Calculated properties

Within HSE06, a Mn interstitial defect in diamond cubic Si (No. 227) (charge 0, spin 3/2, about C3v symmetry, nucleus: Si with 4 Si at 2.34 to 2.40 Å and 1 Mn at 2.78 Å, 2.78 Å from the atom with the most spin, mean of 3 alike) is found to have a site spin magnetisation (Voronoi-cell integration) of -0.047 electrons, a site-projected net spin of s character (PAW sphere) of 0.001 electrons and a Np↑ − Np↓ in the atom's PAW sphere of -0.014 electrons.
Within DD-PBE0 on HSE06 geometries, a defect pair of Cl replacing C and a H interstitial defect in 4H-SiC (4H polytype, charge +1, spin 1/2, on the quasi-cubic site of C, about C1 symmetry, nucleus: Si with 4 C at 1.89 to 1.90 Å and 1 Si at 2.61 Å, 2.61 Å from the atom with the most spin) is found to have a site spin magnetisation (Voronoi-cell integration) of 0.068 electrons.